First-principles data

a free-standing (101) film of 6 cation layers cut from polar orthorhombic (Pmn21) HfO2, indexed on a 3.4 × 5.1 × 3.8 Å cell, with 1 × (OH⁻ added on the positive face and H⁺ added on the negative face) per 26 Å² cell, faces named by its polarization as cut | r²SCAN+rVV10 (remark: not checked against measurements) | energy of the uncleaved crystal above the bulk monoclinic phase (space group P21/c) 109.9 meV per cation
freestanding (100)-oriented cubic Fm-3m ZrO2 thin film with a thickness of 5 cation layers, bare surfaces, constrained to its original symmetry | r²SCAN on r²SCAN+rVV10 geometries (remark: not checked against measurements) | energy of the uncleaved crystal above the bulk monoclinic phase (space group P21/c) 167.6 meV per cation
free-standing Hf0.5Zr0.5O2 slab (parent phase: tetragonal P42/nmc, orientation: (100), cation layers: 8), hkl for a 3.6 × 3.6 × 5.2 Å cell, Hf/Zr planes alternating, 3 × (O → NH) per face per 37 Å² | r²SCAN on r²SCAN+rVV10 geometries (remark: not checked against measurements) | energy of the uncleaved crystal above the bulk monoclinic phase (space group P21/c) 113.7 meV per cation